Calculated properties

ωB97X-D3(BJ) gives the post-reactive complex for BHCl2 + AlH3 → BH2Cl + AlH2Cl (ligand exchange, gas phase) (singlet) a r(B–Cl) of the scissile bond of 3.76 Å, a Mayer bond order of the reaction's scissile B–Cl bond of 0.00, a r(Al–H) of the scissile bond of 3.19 Å, a Mayer bond order of the reaction's scissile Al–H bond of 0.00, a separation of the boron and hydrogen atoms between which the reaction forms a bond of 1.19 Å and a B–H Mayer BO (bond made in the reaction) of 0.99.
ωB97X-D3(BJ) gives the product complex of the gas-phase ligand exchange BHCl2 + BH3 → BH2Cl + BH2Cl (singlet) a r(B–Cl) of the scissile bond of 3.08 Å, a Mayer bond order of the reaction's scissile B–Cl bond of 0.00, a r(B–H) of the scissile bond of 2.56 Å, a Mayer bond order of the reaction's scissile B–H bond of 0.00, a separation of the boron and hydrogen atoms between which the reaction forms a bond of 1.19 Å and a B–H Mayer BO (bond made in the reaction) of 1.00.